Simulation summary

As measured, unstrained GaN (P63mc) has a hole mass of 0.6 m_e (300 K). We ran DFT (r2SCAN) on wurtzite gallium nitride (No. 186) (+1% biaxial strain parallel to (0001)) and found that its hole mass (harmonic mean over directions) is 0.427 m_e, its energy relative to the unstrained cell is 3.124 meV/atom and its mean in-plane stress, positive in tension is 4.333 GPa.

We ran DFT (LDA) on rhombohedral Al8P7N (No. 160) and found that its hole mass (harmonic mean over directions) is 0.410 m_e.

When Hf3ZrO8 (P2/m) is calculated with DFT (PBEsol), the hole mass (harmonic mean over directions) is 1.944 m_e.

We ran rev-vdW-DF2 on K3BaSe2I (P4/mmm) (remark: doubtful) and found that its hole mass (harmonic mean over directions) is 0.495 m_e.